* V-W-Ru compound V4W3Ru (Pmmm): r2SCAN meta-GGA unscreened plasma frequency 5.76 eV, r.m.s. Fermi speed 6.53 ×10⁵ m/s, resistivity–mean free path product (ρλ) 10.4 ×10⁻¹⁶ Ω m², minimum plasma energy ħω_p 5.51 eV, ωp,max 6.07 eV, product of bulk resistivity and mean free path (ρ0λ) along the optimal axis 9.28 ×10⁻¹⁶ Ω m²
* Fe6CoIr (P4/mmm): r2SCAN meta-GGA unscreened plasma frequency 5.28 eV, r.m.s. Fermi speed 6.45 ×10⁵ m/s, resistivity–mean free path product (ρλ) 13.0 ×10⁻¹⁶ Ω m², minimum plasma energy ħω_p 5.24 eV, ωp,max 5.30 eV, product of bulk resistivity and mean free path (ρ0λ) along the optimal axis 13.0 ×10⁻¹⁶ Ω m²
* Hf4BSe5 (C2/m): r2SCAN meta-GGA unscreened plasma frequency 2.67 eV, r.m.s. Fermi speed 4.83 ×10⁵ m/s, resistivity–mean free path product (ρλ) 35.8 ×10⁻¹⁶ Ω m², minimum plasma energy ħω_p 1.94 eV, ωp,max 3.49 eV, product of bulk resistivity and mean free path (ρ0λ) along the optimal axis 22.6 ×10⁻¹⁶ Ω m²
* Pd-Pt-Au-Al compound PdPtAuAl (P4mm): r2SCAN meta-GGA unscreened plasma frequency 6.98 eV, r.m.s. Fermi speed 10.1 ×10⁵ m/s, resistivity–mean free path product (ρλ) 10.8 ×10⁻¹⁶ Ω m², minimum plasma energy ħω_p 6.57 eV, ωp,max 7.75 eV, product of bulk resistivity and mean free path (ρ0λ) along the optimal axis 8.95 ×10⁻¹⁶ Ω m²
* Y-Mg compound Y4Mg3 (I4/mmm): r2SCAN meta-GGA unscreened plasma frequency 2.64 eV, r.m.s. Fermi speed 3.49 ×10⁵ m/s, resistivity–mean free path product (ρλ) 28.2 ×10⁻¹⁶ Ω m², minimum plasma energy ħω_p 1.90 eV, ωp,max 2.94 eV, product of bulk resistivity and mean free path (ρ0λ) along the optimal axis 23.9 ×10⁻¹⁶ Ω m²
* La-Au-In compound La6AuIn5 (Immm): r2SCAN meta-GGA unscreened plasma frequency 2.42 eV, r.m.s. Fermi speed 2.83 ×10⁵ m/s, resistivity–mean free path product (ρλ) 27.3 ×10⁻¹⁶ Ω m², minimum plasma energy ħω_p 2.29 eV, ωp,max 2.65 eV, product of bulk resistivity and mean free path (ρ0λ) along the optimal axis 23.5 ×10⁻¹⁶ Ω m²
* Ti-Pt compound Ti5Pt (Cmmm): r2SCAN meta-GGA unscreened plasma frequency 2.49 eV, r.m.s. Fermi speed 2.36 ×10⁵ m/s, resistivity–mean free path product (ρλ) 21.4 ×10⁻¹⁶ Ω m², minimum plasma energy ħω_p 2.16 eV, ωp,max 2.81 eV, product of bulk resistivity and mean free path (ρ0λ) along the optimal axis 19.2 ×10⁻¹⁶ Ω m²
* Sc-Hf-Mn compound ScHf3Mn8 (Cm): r2SCAN meta-GGA unscreened plasma frequency 2.08 eV, r.m.s. Fermi speed 2.07 ×10⁵ m/s, resistivity–mean free path product (ρλ) 25.5 ×10⁻¹⁶ Ω m², minimum plasma energy ħω_p 1.84 eV, ωp,max 2.25 eV, product of bulk resistivity and mean free path (ρ0λ) along the optimal axis 22.8 ×10⁻¹⁶ Ω m²
* HfZrP (hafnium zirconium phosphide) (Pnma): r2SCAN meta-GGA unscreened plasma frequency 3.02 eV, r.m.s. Fermi speed 3.29 ×10⁵ m/s, resistivity–mean free path product (ρλ) 18.6 ×10⁻¹⁶ Ω m², minimum plasma energy ħω_p 2.24 eV, ωp,max 3.85 eV, product of bulk resistivity and mean free path (ρ0λ) along the optimal axis 11.7 ×10⁻¹⁶ Ω m²
* Mg2Ni2RhO6 (C2/m): r2SCAN+U unscreened plasma frequency 1.12 eV, r.m.s. Fermi speed 1.08 ×10⁵ m/s, resistivity–mean free path product (ρλ) 47.1 ×10⁻¹⁶ Ω m², minimum plasma energy ħω_p 0.99 eV, ωp,max 1.35 eV, product of bulk resistivity and mean free path (ρ0λ) along the optimal axis 35.7 ×10⁻¹⁶ Ω m²
* Ni-Rh-Pd compound Ni2Rh6Pd (C2/m): r2SCAN meta-GGA unscreened plasma frequency 4.61 eV, r.m.s. Fermi speed 2.64 ×10⁵ m/s, resistivity–mean free path product (ρλ) 7.24 ×10⁻¹⁶ Ω m², minimum plasma energy ħω_p 4.49 eV, ωp,max 4.75 eV, product of bulk resistivity and mean free path (ρ0λ) along the optimal axis 6.65 ×10⁻¹⁶ Ω m²
* CaGdNi2P2 (calcium gadolinium nickel phosphide) (P6_3/mmc): r2SCAN meta-GGA unscreened plasma frequency 3.82 eV, r.m.s. Fermi speed 5.36 ×10⁵ m/s, resistivity–mean free path product (ρλ) 20.0 ×10⁻¹⁶ Ω m², minimum plasma energy ħω_p 0.89 eV, ωp,max 4.64 eV, product of bulk resistivity and mean free path (ρ0λ) along the optimal axis 13.8 ×10⁻¹⁶ Ω m²
* Y4PdTeSe2 (P2/m): r2SCAN+rVV10 unscreened plasma frequency 2.94 eV, r.m.s. Fermi speed 3.89 ×10⁵ m/s, resistivity–mean free path product (ρλ) 23.3 ×10⁻¹⁶ Ω m², minimum plasma energy ħω_p 2.44 eV, ωp,max 3.35 eV, product of bulk resistivity and mean free path (ρ0λ) along the optimal axis 18.1 ×10⁻¹⁶ Ω m²
* Fe2MnGa (P4/mmm): r2SCAN meta-GGA unscreened plasma frequency 3.51 eV, r.m.s. Fermi speed 3.13 ×10⁵ m/s, resistivity–mean free path product (ρλ) 15.3 ×10⁻¹⁶ Ω m², minimum plasma energy ħω_p 3.15 eV, ωp,max 3.68 eV, product of bulk resistivity and mean free path (ρ0λ) along the optimal axis 14.8 ×10⁻¹⁶ Ω m²
* Y6Zn5Si (Cmmm): r2SCAN meta-GGA unscreened plasma frequency 2.74 eV, r.m.s. Fermi speed 2.76 ×10⁵ m/s, resistivity–mean free path product (ρλ) 20.3 ×10⁻¹⁶ Ω m², minimum plasma energy ħω_p 2.34 eV, ωp,max 2.93 eV, product of bulk resistivity and mean free path (ρ0λ) along the optimal axis 17.5 ×10⁻¹⁶ Ω m²
* Ca2Pd3Al4Si (P-4m2): r2SCAN meta-GGA unscreened plasma frequency 4.95 eV, r.m.s. Fermi speed 6.44 ×10⁵ m/s, resistivity–mean free path product (ρλ) 13.4 ×10⁻¹⁶ Ω m², minimum plasma energy ħω_p 3.04 eV, ωp,max 5.67 eV, product of bulk resistivity and mean free path (ρ0λ) along the optimal axis 10.2 ×10⁻¹⁶ Ω m²
* MnRuIrSi (manganese ruthenium iridium silicide) (F-43m): r2SCAN meta-GGA unscreened plasma frequency 3.13 eV, r.m.s. Fermi speed 3.65 ×10⁵ m/s, resistivity–mean free path product (ρλ) 19.8 ×10⁻¹⁶ Ω m²
* Ni9GaSb2 (nickel gallium antimonide) (P4/mmm): r2SCAN meta-GGA unscreened plasma frequency 2.43 eV, r.m.s. Fermi speed 2.77 ×10⁵ m/s, resistivity–mean free path product (ρλ) 24.6 ×10⁻¹⁶ Ω m², minimum plasma energy ħω_p 1.94 eV, ωp,max 2.64 eV, product of bulk resistivity and mean free path (ρ0λ) along the optimal axis 20.9 ×10⁻¹⁶ Ω m²
* U-Pt-In compound U2Pt2In (P4/mbm): r2SCAN meta-GGA unscreened plasma frequency 2.03 eV, r.m.s. Fermi speed 1.88 ×10⁵ m/s, resistivity–mean free path product (ρλ) 25.2 ×10⁻¹⁶ Ω m², minimum plasma energy ħω_p 1.96 eV, ωp,max 2.16 eV, product of bulk resistivity and mean free path (ρ0λ) along the optimal axis 21.4 ×10⁻¹⁶ Ω m²
* MgRh2PtB (P4/mmm): r2SCAN meta-GGA unscreened plasma frequency 3.94 eV, r.m.s. Fermi speed 3.39 ×10⁵ m/s, resistivity–mean free path product (ρλ) 11.8 ×10⁻¹⁶ Ω m², minimum plasma energy ħω_p 3.55 eV, ωp,max 4.12 eV, product of bulk resistivity and mean free path (ρ0λ) along the optimal axis 10.8 ×10⁻¹⁶ Ω m²
* Bi3TiO7 (bismuth titanium oxide) (C222_1): r2SCAN meta-GGA unscreened plasma frequency 1.42 eV, r.m.s. Fermi speed 1.66 ×10⁵ m/s, resistivity–mean free path product (ρλ) 42.8 ×10⁻¹⁶ Ω m², minimum plasma energy ħω_p 1.20 eV, ωp,max 1.73 eV, product of bulk resistivity and mean free path (ρ0λ) along the optimal axis 31.9 ×10⁻¹⁶ Ω m²
* YAu2Sb (yttrium gold antimonide) (I4/mmm): r2SCAN meta-GGA unscreened plasma frequency 6.04 eV, r.m.s. Fermi speed 9.41 ×10⁵ m/s, resistivity–mean free path product (ρλ) 13.4 ×10⁻¹⁶ Ω m², minimum plasma energy ħω_p 5.51 eV, ωp,max 6.98 eV, product of bulk resistivity and mean free path (ρ0λ) along the optimal axis 10.8 ×10⁻¹⁶ Ω m²
* Zr4C2SbSe (P-6m2): r2SCAN meta-GGA unscreened plasma frequency 3.79 eV, r.m.s. Fermi speed 5.05 ×10⁵ m/s, resistivity–mean free path product (ρλ) 18.3 ×10⁻¹⁶ Ω m², minimum plasma energy ħω_p 2.27 eV, ωp,max 4.36 eV, product of bulk resistivity and mean free path (ρ0λ) along the optimal axis 13.6 ×10⁻¹⁶ Ω m²
* La-Ag-Al compound LaAg10Al2 (Fmmm): r2SCAN meta-GGA unscreened plasma frequency 4.36 eV, r.m.s. Fermi speed 5.80 ×10⁵ m/s, resistivity–mean free path product (ρλ) 16.3 ×10⁻¹⁶ Ω m², minimum plasma energy ħω_p 3.88 eV, ωp,max 4.76 eV, product of bulk resistivity and mean free path (ρ0λ) along the optimal axis 14.1 ×10⁻¹⁶ Ω m²
* Hf2FeB2 (Cmmm): r2SCAN meta-GGA unscreened plasma frequency 4.04 eV, r.m.s. Fermi speed 4.31 ×10⁵ m/s, resistivity–mean free path product (ρλ) 13.9 ×10⁻¹⁶ Ω m², minimum plasma energy ħω_p 2.63 eV, ωp,max 4.70 eV, product of bulk resistivity and mean free path (ρ0λ) along the optimal axis 10.2 ×10⁻¹⁶ Ω m²
* Fe-Rh compound Fe2Rh3 (I4/mmm): r2SCAN meta-GGA unscreened plasma frequency 5.15 eV, r.m.s. Fermi speed 7.11 ×10⁵ m/s, resistivity–mean free path product (ρλ) 14.9 ×10⁻¹⁶ Ω m², minimum plasma energy ħω_p 4.54 eV, ωp,max 5.44 eV, product of bulk resistivity and mean free path (ρ0λ) along the optimal axis 12.8 ×10⁻¹⁶ Ω m²
* AuSe3 (gold selenide) (Pnma): r2SCAN+rVV10 unscreened plasma frequency 2.17 eV, r.m.s. Fermi speed 3.34 ×10⁵ m/s, resistivity–mean free path product (ρλ) 41.3 ×10⁻¹⁶ Ω m², minimum plasma energy ħω_p 1.11 eV, ωp,max 3.03 eV, product of bulk resistivity and mean free path (ρ0λ) along the optimal axis 26.2 ×10⁻¹⁶ Ω m²
* KRh2SbAs (I4mm): r2SCAN meta-GGA unscreened plasma frequency 3.22 eV, r.m.s. Fermi speed 5.59 ×10⁵ m/s, resistivity–mean free path product (ρλ) 27.3 ×10⁻¹⁶ Ω m², minimum plasma energy ħω_p 1.35 eV, ωp,max 3.82 eV, product of bulk resistivity and mean free path (ρ0λ) along the optimal axis 19.3 ×10⁻¹⁶ Ω m²
* CaYPd5As2 (calcium yttrium palladium arsenide) (P4/mmm): r2SCAN meta-GGA unscreened plasma frequency 3.32 eV, r.m.s. Fermi speed 6.03 ×10⁵ m/s, resistivity–mean free path product (ρλ) 28.1 ×10⁻¹⁶ Ω m², minimum plasma energy ħω_p 2.65 eV, ωp,max 3.60 eV, product of bulk resistivity and mean free path (ρ0λ) along the optimal axis 24.6 ×10⁻¹⁶ Ω m²
* LaGeS3 (Pna21): r2SCAN meta-GGA unscreened plasma frequency 1.08 eV, r.m.s. Fermi speed 3.93 ×10⁵ m/s, resistivity–mean free path product (ρλ) 189 ×10⁻¹⁶ Ω m², minimum plasma energy ħω_p 0.36 eV, ωp,max 1.76 eV, product of bulk resistivity and mean free path (ρ0λ) along the optimal axis 75.6 ×10⁻¹⁶ Ω m²
* Co-Ni-Pt compound Co2Ni5Pt2 (C2/m): r2SCAN meta-GGA unscreened plasma frequency 5.23 eV, r.m.s. Fermi speed 3.62 ×10⁵ m/s, resistivity–mean free path product (ρλ) 9.01 ×10⁻¹⁶ Ω m², minimum plasma energy ħω_p 4.95 eV, ωp,max 5.75 eV, product of bulk resistivity and mean free path (ρ0λ) along the optimal axis 7.81 ×10⁻¹⁶ Ω m²
* Ba-Al-Sn compound Ba3AlSn3 (C2/m): r2SCAN meta-GGA unscreened plasma frequency 1.13 eV, r.m.s. Fermi speed 2.61 ×10⁵ m/s, resistivity–mean free path product (ρλ) 113 ×10⁻¹⁶ Ω m², minimum plasma energy ħω_p 0.67 eV, ωp,max 1.59 eV, product of bulk resistivity and mean free path (ρ0λ) along the optimal axis 64.1 ×10⁻¹⁶ Ω m²